At the HSE03 level, WC-type TaN shows a theoretical VBM–CBM gap of 0.00 eV. In experiments on TaN (ε, hexagonal B35), the band gap is 0 eV (a metal, no gap).